GaSbSe₂Te (space group R3m), ultrathin sheet, 1 layer thick by PBE+D3 (remark: doubtful: it includes the strain energy of another functional's geometry) -> heat of formation -0.20 eV atom⁻¹
intermetallic GaAlBi₂ (space group P3m1) by PBE+D3 (remark: doubtful: it includes the strain energy of another functional's geometry) -> heat of formation 0.07 eV atom⁻¹
potassium sodium niobium oxide KNa₂Nb₃O₉ (space group P3m1) by PBE -> heat of formation -2.54 eV atom⁻¹
CdI2-type hafnium diselenide by LDA -> heat of formation -1.33 eV atom⁻¹
TiGePTe₂ (space group R3m) by rev-vdW-DF2 (remark: doubtful: it includes the strain energy of another functional's geometry) -> heat of formation -0.35 eV atom⁻¹
ZnSiTe₃ (space group R3m) by LDA (remark: doubtful: it includes the strain energy of another functional's geometry) -> heat of formation -0.02 eV atom⁻¹
C14 VBe₂ by PBE (remark: doubtful: it includes the strain energy of another functional's geometry) -> heat of formation -0.27 eV atom⁻¹
TiZrSrBaO₆ (space group Pmm2) by PBEsol -> heat of formation -3.32 eV atom⁻¹
rocksalt titanium nitride (space group Fm3̄m) by PBE (remark: doubtful: it includes the strain energy of another functional's geometry) -> heat of formation -1.73 eV atom⁻¹; vs measured: formation enthalpy = -336.2 kJ/mol (B1, 298 K)
ScAlO₃ (scandium aluminate) (space group R3c) by PBEsol -> heat of formation -3.32 eV atom⁻¹
ZrHfSi₂O₈ (space group I4̄) by r2SCAN (remark: doubtful: it includes the strain energy of another functional's geometry) -> heat of formation -3.43 eV atom⁻¹
Ga₃AlIn₄As₄Sb₄ (space group R3m) by PBE -> heat of formation -0.21 eV atom⁻¹